CSi3O8 in #12 by HSE06 -> theoretical min. direct gap 4.923 eV